Compound, Symmetry, Case, Method, Mean in-plane tensile surface stress [N/m]
padmaite (BiPdSe), -, "(110) slab, Se termination above Pd", r²SCAN, 0.9
Ba2YbReO6(111) surface, "Fm-3m, No. 225", a half-occupied layer of Yb termination above BaO3, r²SCAN, 0.8
DyIr2B2(111) surface, "Fddd, No. 70", Dy termination above B, r²SCAN, 0.8
ScRh2Al(111) surface, "Fm-3m, No. 225", a half-occupied layer of Sc termination above Rh, r²SCAN, 2.5
TbAg2Si2, I4/mmm, "(101) surface, ending in half a plane of Tb over Ag", r²SCAN, 0.2
ZrAl3-type Pd3In(114) surface, -, Pd3In termination above Pd3In, r²SCAN, 2.0
RuZn3(001) surface, "I4/mmm, No. 139", a half-occupied layer of Zn termination above Zn, r²SCAN, 1.1
CaHfPt2(100) surface, "P4/mmm, No. 123", a half-occupied layer of Pt termination above CaHf, r²SCAN, 0.8
NiPd2(101) surface, "I4/mmm, No. 139", a half-occupied layer of Ni termination above Pd, r²SCAN, 2.0
Na2LiGaAs2(010) surface, "Cmce, No. 64", Na termination above As, r²SCAN, 0.5
Y3Mg3Ir2Pd(10-10) surface, "P-62m, No. 189", a half-occupied layer of YMgPd termination above Mg, r²SCAN, 1.2
W2MoCoB3(001) surface, "Cmcm, No. 63", a half-occupied layer of Co termination above WB, r²SCAN, 4.1
LaSbTe(100) surface, "P4/nmm, No. 129", a half-occupied layer of LaSbTe termination above LaSbTe, r²SCAN+rVV10, 0.6
YZrAs, I4/mmm, "(001) surface, ending in Y over As", r²SCAN, 0.4
Gd3Sn7, Cmmm, "(110) surface, ending in half a plane of Sn over Sn and Gd", r²SCAN, 1.0
Ca6MgAl(101) surface, "I4/mmm, No. 139", a half-occupied layer of Mg termination above Ca, r²SCAN, 0.7
beta-Ca2SiO4, P21/c, "(001) surface, ending in CaO over O", r²SCAN, 0.4
Cs3La(N3)6(001) surface, "P-1, No. 2", N termination above N and CsN, r²SCAN, 0.0
EuGa(100) surface, "C2/m, No. 12", Eu termination above Eu and 2 Ga, r²SCAN, 0.4
YGa(110) surface, "Cmcm, No. 63", Y termination above Ga, r²SCAN, -0.1
K3Mo2Br9(10-10) surface, "P63/m, No. 176", a half-occupied layer of KBr termination above Br, r²SCAN+U+rVV10, -0.1
Y3AgAu2In3(10-10) surface, "P-62m, No. 189", a half-occupied layer of YAgIn termination above In, r²SCAN, 1.2
Ti6O2N(10-10) surface, "P-31m, No. 162", Ti2O termination above Ti2N, r²SCAN, 0.5
Zr2Cr4Si5(101) surface, "Ibam, No. 72", Si termination above Zr and Si, r²SCAN, 0.8